Calculated properties

With a collision-limit estimate on r²SCAN-D4//PBE0-D3(BJ), we obtain for the gas-phase reaction CoCp(CO)(NH3) → CoCp(NH3) + CO (remark: not checked against measurements; a ground state's spin is unsure) a log10 of an upper bound on the high-pressure rate constant in s⁻¹ (200 °C) of -0.5, a log10 of an upper bound on the high-pressure rate constant in s⁻¹ (300 °C) of 2.6 and a log10 of an upper bound on the high-pressure rate constant in s⁻¹ (400 °C) of 4.7.
With a collision-limit estimate on r²SCAN-D4//PBE0-D3(BJ), we obtain for the gas-phase reaction GeF3Cl → GeF3 + Cl (remark: not checked against measurements) a log10 of an upper bound on the high-pressure rate constant in s⁻¹ (200 °C) of -25.2, a log10 of an upper bound on the high-pressure rate constant in s⁻¹ (300 °C) of -17.9 and a log10 of an upper bound on the high-pressure rate constant in s⁻¹ (400 °C) of -12.7.